At the HSE06+D3(BJ) level, a 2D form of platinum disulfide [P6$_3$mc, No. 186] (1 layer) shows a theoretical lowest direct band-gap energy E$_{dir}$ of 2.869 eV.

According to MACE-MPA-0 (machine-learned potential), an indium-for-tin substitution in Fe-Co-Sn compound Fe$_2$CoSn [F$\bar{4}$3m, No. 216] (1 in 8) has a substitution energy of 0.3 eV.

According to HSE06 hybrid DFT, Hf3Rh2PdAl3 [P-62m] (remark: doubtful: it includes the strain energy of another functional's geometry) has a ΔE$_f$ of -1.0 eV atom⁻¹.

At the DFT (PBEsol) level, a thin (101)-oriented layer of Zr-Ga compound Zr$_5$Ga$_3$ (about 7 Å thick, with In for the outermost Ga) shows a theoretical band gap of 0.0 eV.

At the MACE-MPA-0 (machine-learned potential) level, ordered Hf$_{0.75}$Zr$_{0.25}$O$_2$ [I$\bar{4}$2m, No. 121] shows a V/N of 11 Å^3/atom.

According to MACE-MPA-0 (machine-learned potential), a lithium-for-tin substitution in stannite CZTSe (1 in 4) has a substitution energy of -0.2 eV.

According to HISS+SOC, the (0001) facet of hexagonal potassium bismuthide [P6$_3$/mmc, No. 194] (10.9 Å film) has a theoretical lowest direct band-gap energy E$_{dir}$ of 0.332 eV.

At the MACE-MPA-0 (machine-learned potential) level, TaWN (tantalum tungsten nitride) [P4/nmm, No. 129] shows an isotropic shear modulus μ (Hill approximation) of 98.57 GPa, an aggregate Young's modulus Y (VRH) of 268.0 GPa, an elastic constant C$_{11}$ of 451.3 GPa, an elastic constant C$_{12}$ of 301.1 GPa, an elastic constant C$_{13}$ of 241.9 GPa and an elastic constant C$_{33}$ of 403.9 GPa.

According to r2SCAN meta-GGA, a scandium-for-titanium substitution in C11b PdTi$_2$ (1 in 18) has a substitution energy of 0.1 eV.

At the HSE06 hybrid DFT level, a neutral vacancy on the palladium sublattice (next to 11 Pd and 1 Rh) in Rh-Pd compound RhPd$_8$ [I4/mmm, No. 139] (27-atom cell) shows a density of states N(E) averaged over approximately E$_F$ ± 0.4 eV of 1.214 states/eV per atom.

According to rVV10, a 2D form of InSbS$_3$ [C2/m, No. 12] (1 layer) has an ionisation energy of 6.1 eV.

According to r2SCAN+D4, the (100) facet of Cd$_2$ZnTe$_3$ (cadmium zinc telluride) [C2, No. 5] (20.2 Å film) has a theoretical lowest direct band-gap energy E$_{dir}$ of 1.645 eV.

At the optB88-vdW level, W$_3$TaS$_5$Se$_3$ [P1, No. 1] shows a density of states N(E) averaged over approximately E$_F$ ± 0.4 eV of 0.272 states/eV per atom.

At the DFT (PBEsol) level, the (010) facet of Ca$_3$Cu$_2$O$_5$ (calcium copper oxide) [Immm, No. 71] (7.6 Å film) shows a WF of 4.1 eV.

According to r2SCAN meta-GGA, a neutral vacancy on the indium sublattice (next to 12 Cu, 1 In and 3 Sn) in Cu-In-Sn compound Cu$_8$In$_3$Sn [Cm, No. 8] (36-atom cell) has a density of states N(E) averaged over approximately E$_F$ ± 0.4 eV of 0.282 states/eV per atom.

At the r2SCAN meta-GGA level, the (10$\bar{1}$1) facet of Ti-Pd-Sn compound Ti$_2$Pd$_2$Sn [R$\bar{3}$m, No. 166] (11.1 Å film) shows a WF of 3.9 eV.

At the HSE06 hybrid DFT level, the (11$\bar{2}$0) facet of Fe-Co-Ni compound FeCoNi$_2$ [P$\bar{3}$m1, No. 164] (6.2 Å film) shows a magnetic moment per atom of 1.7 μ_B/atom.

According to HSE06 hybrid DFT, a tantalum-for-niobium substitution (site 1 of 2) in ordered Nb$_2$W$_{2.5}$Mo$_{0.5}$ [P4/mmm, No. 123] (25% Ta) has a density of states N(E) averaged over approximately E$_F$ ± 0.4 eV of 0.487 states/eV per atom.

According to HSE06 hybrid DFT, orthorhombic PtPdRb2O4 [Amm2, No. 38] has a density of states N(E) averaged over approximately E$_F$ ± 0.2 eV of 0.512 states/eV per atom.

At the r2SCAN+SOC level, the (110) facet of Ti$_2$TaGe (titanium tantalum germanide) [P4/mmm, No. 123] (9.4 Å film) shows a WF of 4.5 eV.

At the DFT (PBEsol) level, a neutral Hg interstitial in Fr2HgF6 [Fm-3m] (36-atom cell, from the pure elements) shows an E$_f$ of -5.0 eV.

At the r2SCAN meta-GGA level, a phosphorus-for-nitrogen substitution (site 6 of 6) in Sc$_3$GaAl$_2$N$_6$ (scandium gallium aluminum nitride) [P3m1, No. 156] (1 in 18) shows a substitution energy of 1.6 eV.

According to HSE06+D3, a 2D form of ordered HfS$_{1.5}$Se$_{0.5}$ [P$\bar{3}$m1, No. 164] (2 layers) has an ionisation energy of 6.7 eV.

According to r2SCAN meta-GGA, a neutral Ga-on-In antisite (site 1 of 4) in In2GaPAs2 [P3m1] (48-atom cell) has a theoretical ε(lowest unoccupied) − ε(highest occupied) of 0.165 eV.